Calculated properties

- CdO, (110) surface slab, about 9 Å thick, with Ni for the outermost Cd: DFT-PBEsol largest atomic spin magnetic moment 0.671 μB
- Sn3S4Se2 (space group C2/m), isolated sheet, 1 layer: r2SCAN+D3(BJ) electron affinity χ 5.18 eV
- La3Pd3As4 (space group I-43d), zinc-for-palladium substitution (Zn_{Pd}), 8.33% Zn: r2SCAN+SOC average DOS within approximately ±0.4 eV of the Fermi level 0.683 states/eV per atom
- TaCo2 (space group R-3m), neutral cobalt monovacancy (V_{Co}) (site 2 of 2), under +1% of biaxial strain in the (111) plane, 24-atom cell: DFT-r2SCAN average DOS within approximately ±0.4 eV of the Fermi level 1.138 states/eV per atom, spin polarisation in the vicinity of the Fermi level -4.90 %, largest atomic spin magnetic moment 1.587 μB
- HfO2 (100) (space group P4_2/nmc), 7.1 Å film: DFT-PBE ionisation energy 6.03 eV
- orthorhombic NiGe (100), 7.9 Å film: DFT (LDA) mean distance to the closest neighbouring atom 2.322 Å, distance between the top and bottom atomic planes of the slab 7.070 Å, closest atom–atom distance 2.287 Å
- GaAl3SbAs3 (space group Pm): DFT-r2SCAN harmonic average of the effective mass of holes over crystal directions 0.247 mₑ, polycrystalline shear modulus in the Voigt-Reuss-Hill approximation 40.53 GPa, aggregate Young's modulus Y (VRH) 101.6 GPa, mixing energy relative to GaAl3Sb4 and GaAl3As4 in the Pm structure 30.14 meV atom⁻¹, ν_VRH 0.254, Vickers hardness (empirical model) 6.121 GPa
- In3Al2GaN6 (space group P31m): DFT-PBEsol mass density 5.852 g/cm3, mean distance to the closest neighbouring atom 1.960 Å, unit-cell parameter a 5.754 Å, cell parameter along the c axis 5.464 Å, Ga–neighbour distance averaged over the 4 closest atoms 2.014 Å, Al–neighbour distance averaged over the 4 closest atoms 1.948 Å
- β-Si3N4 (space group P63/m), (0001) surface, 4.4 Å film: CHGNet 0.3.0+D3(BJ) (machine-learned potential) surface energy per unit area 2.63 J/m² [measured: Si3N4 (phase not stated): mean surface energy 1.8 J/m² (powder, clean, not oxidised)]
- ZrO2, (100) surface slab, about 8 Å thick: RPBE ionisation energy 7.19 eV
- Ba2TiPbO6 (space group P4mm): DFT-r2SCAN (remark: doubtful) harmonic average of the effective mass of holes over crystal directions 1.220 mₑ
- YSc2AlN4 (space group Pmm2): HSEsol calculated band-gap energy 1.32 eV